[r2SCAN + spin-orbit coupling] orthorhombic FeCu6Zn5 [Cmmm]: MCA constant = 0.061 MJ/m³, magnetocrystalline anisotropy (MCA) = 0.056 meV per magnetic atom, anisotropy field B_a = 0.61 T, magnetic hardness parameter = 1.11, upper bound on (BH)_max = 12 kJ/m³
[r2SCAN + spin-orbit coupling] saltonseaite (K3NaMnCl6): MCA constant = -0.0038 MJ/m³, magnetocrystalline anisotropy (MCA) = -0.0066 meV per magnetic atom
[r2SCAN + spin-orbit coupling] tetragonal V2Fe2Co2GeSi [P-4m2]: MCA constant = -0.0026 MJ/m³, magnetocrystalline anisotropy (MCA) = -0.0004 meV per magnetic atom
[r2SCAN + spin-orbit coupling] tetragonal Ni4Au [I4/m]: MCA constant = 1.14 MJ/m³, magnetocrystalline anisotropy (MCA) = 0.11 meV per magnetic atom, anisotropy field B_a = 5.1 T, magnetic hardness parameter = 2.13, upper bound on (BH)_max = 63 kJ/m³
[r2SCAN + spin-orbit coupling] La2Ni16Cu [R3m]: MCA constant = 0.68 MJ/m³, magnetocrystalline anisotropy (MCA) = 0.064 meV per magnetic atom, anisotropy field B_a = 4.6 T, magnetic hardness parameter = 2.47, upper bound on (BH)_max = 28 kJ/m³
[r2SCAN + spin-orbit coupling] orthorhombic LaCoAg [Pmma]: MCA constant = 0.11 MJ/m³, magnetocrystalline anisotropy (MCA) = 0.048 meV per magnetic atom
[r2SCAN + spin-orbit coupling] NbCrP [Pnma]: MCA constant = 0.17 MJ/m³, magnetocrystalline anisotropy (MCA) = 0.044 meV per magnetic atom, anisotropy field B_a = 0.81 T, magnetic hardness parameter = 0.87, upper bound on (BH)_max = 56 kJ/m³
[r2SCAN + spin-orbit coupling] tetragonal Nb4FeSi [P4/mcc]: MCA constant = -0.087 MJ/m³, magnetocrystalline anisotropy (MCA) = -0.053 meV per magnetic atom
[r2SCAN + spin-orbit coupling] CuMnS2 [P-4m2]: MCA constant = -0.063 MJ/m³, magnetocrystalline anisotropy (MCA) = -0.030 meV per magnetic atom
[r2SCAN + spin-orbit coupling] orthorhombic Ni4Pd2Pt [Cmmm]: MCA constant = 0.0062 MJ/m³, magnetocrystalline anisotropy (MCA) = 0.0009 meV per magnetic atom
[r2SCAN + spin-orbit coupling] tetragonal V3PdAu [I4mm]: MCA constant = 0.82 MJ/m³, magnetocrystalline anisotropy (MCA) = 0.19 meV per magnetic atom
[r2SCAN + spin-orbit coupling] FeCo3 [Pnma]: MCA constant = 0.28 MJ/m³, magnetocrystalline anisotropy (MCA) = 0.019 meV per magnetic atom, anisotropy field B_a = 0.33 T, magnetic hardness parameter = 0.28, upper bound on (BH)_max = 472 kJ/m³
[r2SCAN + spin-orbit coupling] tetragonal TiVSb [I4/mmm]: MCA constant = -0.0040 MJ/m³, magnetocrystalline anisotropy (MCA) = -0.0013 meV per magnetic atom
[r2SCAN + spin-orbit coupling] tetragonal FePd9Al2 [P4/mmm]: MCA constant = -0.070 MJ/m³, magnetocrystalline anisotropy (MCA) = -0.076 meV per magnetic atom
[r2SCAN + spin-orbit coupling] tetragonal MnPt6Sb [P4/mmm]: MCA constant = 3.27 MJ/m³, magnetocrystalline anisotropy (MCA) = 2.6 meV per magnetic atom
[r2SCAN + spin-orbit coupling] ScAlCr2S6 [R3]: MCA constant = -0.0098 MJ/m³, magnetocrystalline anisotropy (MCA) = -0.0055 meV per magnetic atom
[r2SCAN + spin-orbit coupling] tetragonal CrPd6Ga [P4/mmm]: MCA constant = 0.24 MJ/m³, magnetocrystalline anisotropy (MCA) = 0.18 meV per magnetic atom
[r2SCAN + spin-orbit coupling] Ti5FeZn4 [P4/mmm]: MCA constant = -0.084 MJ/m³, magnetocrystalline anisotropy (MCA) = -0.079 meV per magnetic atom
[r2SCAN + spin-orbit coupling] V3FePt12 [P4/mmm]: MCA constant = 1.03 MJ/m³, magnetocrystalline anisotropy (MCA) = 0.38 meV per magnetic atom, anisotropy field B_a = 5.8 T, magnetic hardness parameter = 2.53, upper bound on (BH)_max = 40 kJ/m³
[r2SCAN + spin-orbit coupling] tetragonal Ti3VZn2 [P4/mmm]: MCA constant = 0.054 MJ/m³, magnetocrystalline anisotropy (MCA) = 0.031 meV per magnetic atom
[r2SCAN + spin-orbit coupling] ZrNiRu2B [P4/mmm]: MCA constant = 0.029 MJ/m³, magnetocrystalline anisotropy (MCA) = 0.0039 meV per magnetic atom
[r2SCAN + spin-orbit coupling] tetragonal La2Co3NiAs4 [P-4m2]: MCA constant = -0.10 MJ/m³, magnetocrystalline anisotropy (MCA) = -0.10 meV per magnetic atom
[r2SCAN + spin-orbit coupling] orthorhombic VCrFe14 [Cmmm]: MCA constant = 0.075 MJ/m³, magnetocrystalline anisotropy (MCA) = 0.0055 meV per magnetic atom, anisotropy field B_a = 0.099 T, magnetic hardness parameter = 0.16, upper bound on (BH)_max = 142 kJ/m³
[r2SCAN + spin-orbit coupling] rhombohedral CrWF6 [R-3]: MCA constant = -4.69 MJ/m³, magnetocrystalline anisotropy (MCA) = -1.5 meV per magnetic atom
[r2SCAN + spin-orbit coupling] rhombohedral CuFe2S4 [R3m]: MCA constant = 0.18 MJ/m³, magnetocrystalline anisotropy (MCA) = 0.063 meV per magnetic atom
[r2SCAN + spin-orbit coupling] tetragonal Y3MgCo2 [P4/mmm]: MCA constant = -0.16 MJ/m³, magnetocrystalline anisotropy (MCA) = -0.067 meV per magnetic atom
[r2SCAN + spin-orbit coupling] ZrVPd6 [P4/mmm]: MCA constant = 0.0070 MJ/m³, magnetocrystalline anisotropy (MCA) = 0.0054 meV per magnetic atom
[r2SCAN + spin-orbit coupling] hexagonal Ni3Cu [P-6m2]: MCA constant = 0.16 MJ/m³, magnetocrystalline anisotropy (MCA) = 0.014 meV per magnetic atom
[r2SCAN + spin-orbit coupling] orthorhombic La2FeCo2 [Immm]: MCA constant = 0.60 MJ/m³, magnetocrystalline anisotropy (MCA) = 0.13 meV per magnetic atom
[r2SCAN + spin-orbit coupling] NiPd6Cu [C2/m]: MCA constant = 0.20 MJ/m³, magnetocrystalline anisotropy (MCA) = 0.14 meV per magnetic atom, anisotropy field B_a = 2.0 T, magnetic hardness parameter = 1.97, upper bound on (BH)_max = 13 kJ/m³
[r2SCAN + spin-orbit coupling] Ti2RhPd9 [P4/mmm]: MCA constant = 2.00 MJ/m³, magnetocrystalline anisotropy (MCA) = 2.2 meV per magnetic atom
[r2SCAN + spin-orbit coupling] tetragonal MgZr2Fe [P4/mmm]: MCA constant = 0.13 MJ/m³, magnetocrystalline anisotropy (MCA) = 0.062 meV per magnetic atom